Calculated properties

## GaO (P2_1/c, monoclinic), no spin
r2SCAN meta-GGA results
formation energy: -1.72 eV per atom